Simulation summary

[r²SCAN] La2Au3Zn4In (P-4m2): nearest neighbours (Au–Zn) = 2.55 Å, nearest neighbours (Zn–In) = 2.68 Å, nearest neighbours (La–Au) = 3.32 Å
[r2SCAN+rVV10] C14H34N12O12S4 (P-1): hole mass (at 6° from [10−1]) = 8.2 m_e, hole mass (at 11° from the normal to the ac plane) = 21 m_e, hole mass (at 22° from [101]) = 34 m_e
[r²SCAN] TiCoRhSn (F-43m): reflectance (450 nm) = 53 %, reflectance (550 nm) = 57 %, reflectance (633 nm) = 51 %, reflectance (650 nm) = 51 %
[r²SCAN] ordered RbMg0.5Hg0.5F3 (Fm-3m): volume = 15.7 Å³/atom